Simulation summary

## NiAl2O4 (P4122), at 600 K
r2SCAN+U results
lattice thermal conductivity within one 100 nm grain (a): 8.0 W/(m K)
lattice thermal conductivity within one 100 nm grain (b): 8.0 W/(m K)
lattice thermal conductivity within one 100 nm grain (c): 8.6 W/(m K)

## Ba₃Al(BO₃)₃ (R3̄), temp. 600 K
r2SCAN meta-GGA results
lattice thermal conductivity within one 100 nm grain (a): 1.3 W/(m K)
lattice thermal conductivity within one 100 nm grain (b): 1.3 W/(m K)
lattice thermal conductivity within one 100 nm grain (c): 1.9 W/(m K)

## BaSrMgSi₂O₇ (P2₁), temp. 600 K
r2SCAN meta-GGA results
lattice thermal conductivity within one 100 nm grain (a): 1.0 W/(m K)
lattice thermal conductivity within one 100 nm grain (b): 1.7 W/(m K)
lattice thermal conductivity within one 100 nm grain (c): 1.8 W/(m K)

## InGaWO₆ (P3̄1c), temp. 300 K
r2SCAN meta-GGA results
lattice thermal conductivity within one 100 nm grain (a): 4.3 W/(m K)
lattice thermal conductivity within one 100 nm grain (b): 4.3 W/(m K)
lattice thermal conductivity within one 100 nm grain (c): 3.6 W/(m K)

## Ba4SrS5 (Immm), at 600 K
r2SCAN+rVV10 results
lattice thermal conductivity within one 100 nm grain (a): 1.7 W/(m K)
lattice thermal conductivity within one 100 nm grain (b): 1.6 W/(m K)
lattice thermal conductivity within one 100 nm grain (c): 1.3 W/(m K)

## Y(SeO₃)F (P2₁/c), temp. 600 K
r2SCAN meta-GGA results
lattice thermal conductivity within one 100 nm grain (a): 1.8 W/(m K)
lattice thermal conductivity within one 100 nm grain (b): 1.5 W/(m K)
lattice thermal conductivity within one 100 nm grain (c): 1.4 W/(m K)

## europium hydride chloride (P4/nmm), temp. 300 K
r2SCAN meta-GGA results
lattice thermal conductivity within one 100 nm grain (a): 3.1 W/(m K)
lattice thermal conductivity within one 100 nm grain (b): 3.1 W/(m K)
lattice thermal conductivity within one 100 nm grain (c): 1.6 W/(m K)

## MnSc₂TeO₈ (Cmmm), temp. 600 K
r2SCAN+U results
lattice thermal conductivity within one 100 nm grain (a): 6.9 W/(m K)
lattice thermal conductivity within one 100 nm grain (b): 4.9 W/(m K)
lattice thermal conductivity within one 100 nm grain (c): 9.8 W/(m K)

## CrTeSe₄ (C2/m), temp. 300 K
r2SCAN+rVV10 results
lattice thermal conductivity within one 100 nm grain (a): 2.0 W/(m K)
lattice thermal conductivity within one 100 nm grain (b): 8.6 W/(m K)
lattice thermal conductivity within one 100 nm grain (c): 6.5 W/(m K)

## SrZnAs2O7 (P21/c), at 600 K
r2SCAN meta-GGA results
lattice thermal conductivity within one 100 nm grain (a): 1.3 W/(m K)
lattice thermal conductivity within one 100 nm grain (b): 1.3 W/(m K)
lattice thermal conductivity within one 100 nm grain (c): 1.2 W/(m K)

## KErS₂ (R3̄m), temp. 600 K
r2SCAN+rVV10 results
lattice thermal conductivity within one 100 nm grain (a): 2.5 W/(m K)
lattice thermal conductivity within one 100 nm grain (b): 2.5 W/(m K)
lattice thermal conductivity within one 100 nm grain (c): 1.0 W/(m K)

## La2MgTiO6 (P21/c), at 300 K
r2SCAN meta-GGA results
lattice thermal conductivity within one 100 nm grain (a): 2.9 W/(m K)
lattice thermal conductivity within one 100 nm grain (b): 2.5 W/(m K)
lattice thermal conductivity within one 100 nm grain (c): 2.9 W/(m K)

## Al3AsTe3 (Cm), at 600 K
r2SCAN+rVV10 results
lattice thermal conductivity within one 100 nm grain (a): 1.8 W/(m K)
lattice thermal conductivity within one 100 nm grain (b): 4.3 W/(m K)
lattice thermal conductivity within one 100 nm grain (c): 2.0 W/(m K)

## ZnIn₂Te₂Se₂ (C2), temp. 600 K
r2SCAN+rVV10 results
lattice thermal conductivity within one 100 nm grain (a): 1.7 W/(m K)
lattice thermal conductivity within one 100 nm grain (b): 1.2 W/(m K)
lattice thermal conductivity within one 100 nm grain (c): 1.4 W/(m K)

## AsS₂ (C2), temp. 300 K
r2SCAN+rVV10 results
lattice thermal conductivity within one 100 nm grain (a): 1.8 W/(m K)
lattice thermal conductivity within one 100 nm grain (b): 1.2 W/(m K)
lattice thermal conductivity within one 100 nm grain (c): 0.76 W/(m K)

## Ca2AlNbO6 (P21/c), at 600 K
r2SCAN meta-GGA results
lattice thermal conductivity within one 100 nm grain (a): 3.2 W/(m K)
lattice thermal conductivity within one 100 nm grain (b): 3.1 W/(m K)
lattice thermal conductivity within one 100 nm grain (c): 3.2 W/(m K)

## Nd₂Ta₂O₇Cl₂ (C2/m), temp. 600 K
r2SCAN meta-GGA results
lattice thermal conductivity within one 100 nm grain (a): 1.9 W/(m K)
lattice thermal conductivity within one 100 nm grain (b): 4.8 W/(m K)
lattice thermal conductivity within one 100 nm grain (c): 1.9 W/(m K)

## Ca₂VO₃ (Immm), temp. 300 K
r2SCAN+U results
lattice thermal conductivity within one 100 nm grain (a): 15 W/(m K)
lattice thermal conductivity within one 100 nm grain (b): 12 W/(m K)
lattice thermal conductivity within one 100 nm grain (c): 10 W/(m K)

## magnesium hexafluorosilicate (R3̄), temp. 300 K
r2SCAN meta-GGA results
lattice thermal conductivity within one 100 nm grain (a): 5.4 W/(m K)
lattice thermal conductivity within one 100 nm grain (b): 5.4 W/(m K)
lattice thermal conductivity within one 100 nm grain (c): 6.9 W/(m K)

## CaTaSbO₆ (P3̄1c), temp. 600 K
r2SCAN meta-GGA results
lattice thermal conductivity within one 100 nm grain (a): 3.1 W/(m K)
lattice thermal conductivity within one 100 nm grain (b): 3.1 W/(m K)
lattice thermal conductivity within one 100 nm grain (c): 1.4 W/(m K)

## Ba₃SrF₈ (I4/mmm), temp. 300 K
r2SCAN meta-GGA results
lattice thermal conductivity within one 100 nm grain (a): 3.1 W/(m K)
lattice thermal conductivity within one 100 nm grain (b): 3.1 W/(m K)
lattice thermal conductivity within one 100 nm grain (c): 3.0 W/(m K)

## Ag₂CuPtO₄ (P2/m), temp. 300 K
r2SCAN meta-GGA results
lattice thermal conductivity within one 100 nm grain (a): 3.9 W/(m K)
lattice thermal conductivity within one 100 nm grain (b): 6.0 W/(m K)
lattice thermal conductivity within one 100 nm grain (c): 1.9 W/(m K)

## Ba2YAg5Se6 (C2/m), at 300 K
r2SCAN+rVV10 results
lattice thermal conductivity within one 100 nm grain (a): 0.47 W/(m K)
lattice thermal conductivity within one 100 nm grain (b): 0.59 W/(m K)
lattice thermal conductivity within one 100 nm grain (c): 0.46 W/(m K)

## Sr6GaN5 (P63/mcm), at 300 K
r2SCAN meta-GGA results
lattice thermal conductivity within one 100 nm grain (a): 2.3 W/(m K)
lattice thermal conductivity within one 100 nm grain (b): 2.3 W/(m K)
lattice thermal conductivity within one 100 nm grain (c): 2.8 W/(m K)